Computed values

With r2SCAN, we obtain for the Cu-doped Σ5 (001) twist grain boundary of bcc Mo (substituting for Mo, 2.01 solute atoms per nm²) a shortest Cu–Mo interatomic distance of 2.53 Å, a q_Bader(Cu solute) of -0.57 e and an expansion normal to the boundary relative to the clean boundary of -0.06 Å.